monoclinic Zn16S17 in No. 5 by HSE → calculated least direct gap 2.73 eV, density 3.98 g/cm³, energy above competing phases 67 meV/atom
hexagonal Ti3S4 in No. 176, slab: large by r²SCAN → adsorption energy of Cl by r2SCAN -2.02 eV, adsorption energy of Cl less that of OH by r2SCAN -0.12 eV
orthorhombic PaCoSi(100) surface in No. 62, without spin polarization by r²SCAN → work function 4.36 eV
tetragonal AgPdO2 in No. 141 by r²SCAN (remark: the magnetic order is undecided) → largest atomic moment 0.20 μB, magnetisation 0.00 T, size of the spin polarisation at Fermi level 0.00 %, lead of parallel spins over the best other order -2 meV per magnetic atom